DFT results

| Compound | Space group | System | expt. | Method | Remark | Result |
|---|---|---|---|---|---|---|
| chromium monophosphide (CrP) | I4<sub>1</sub>md | - | CrP (Pnma): density = 5.484 g/cm³ (X-ray) | DFT-PBEsol | - | theoretical density 5.790 g/cm³; mean distance to the closest neighbouring atom 2.302 Å; unit-cell parameter a 3.009 Å; lattice parameter c 10.51 Å; ⟨d⟩ from the Cr site to its 6 NNs 2.304 Å |
| Pd-Ni-Al compound PdNi<sub>2</sub>Al | P4/mmm | at 7.5 GPa | - | HSE12 | doubtful: the cell isn't fully relaxed | V/N 12.2 Å³/atom |